First-principles data

compound & space group & case & method & calculated E$_{gap}$ [eV] \\
\hline
Sc2NiAl & - & (110) film, about 9 Å thick, with In for the outermost Al & HSE & 0.00 \\
ScAu & - & (110) film, about 14 Å thick & r²SCAN & 0.00 \\
Co$_{3}$IrNb$_{2}$ & R$\bar{3}$m & - & GGA-PBEsol & 0.00 \\
Sc$_{2}$SeTe & R$\bar{3}$m & (10$\bar{1}$0) surface plane, 11.4 Å thin film & HISS & 0.00 \\
Ca3MoO6 & R-3 & - & DD-RSH-CAM & 5.33 \\
As$_{2}$O$_{8}$SrZr & C2/m & - & DFT-LDA & 3.42 \\
CrLaS$_{3}$ & Pnma & (001) surface plane, 6.5 Å thin film & GAM & 0.70 \\
Li$_{2}$O$_{6}$RuSn & Pnn2 & (100) surface plane, 7.4 Å thin film & HSE & 0.00 \\